Computed values

r²SCAN+D3(BJ) gives a neutral Sn_{Mg} center in Sn3MgO4 [I4mm] (32-site supercell, all Δμ = 0 relative to the elemental phases) a formation energy of 2.18 eV.
GGA-PBE gives the (11-20) surface of Nb2WCN2 [P3m1] (4.4 Å film) a work function of 4.00 eV.